Crystal & System & Functional & Remark & Intensity-weighted harmonic frequency ΣI_iω_i/ΣI_i [1/cm] \\
\hline
α-cristobalite SiO₂(101) at a coverage of 4.9 NH₂ nm⁻² & band of the Si-N stretch of NH2 bonded to Si (3 modes per cell) at the reacting site before the step N-H* + Hf(NEtMe)4 → N-Hf(NEtMe)3* + HNEtMe, cell area 1.6 nm² & rev-vdW-DF2 & such values missed their lab check in r2SCAN+rVV10; one of several forms of this termination & 864 \\